{"formula": "zinc-blende Si0.5Ge0.5", "sg": "F-43m", "xc": "GFN1-xTB (tight binding)", "shear modulus (Hill average) [GPa]": 38.94, "Young's modulus (Hill average) [GPa]": 99.84, "elastic constant C11 [GPa]": 114.2, "elastic constant C12 [GPa]": 57.39, "elastic constant C44 [GPa]": 48.12}
{"formula": "monoclinic IrCo", "sg": "Pm", "case": "-3% biaxial strain in the (010) plane", "xc": "PBE", "net magnetic moment [μB/atom]": 0.75}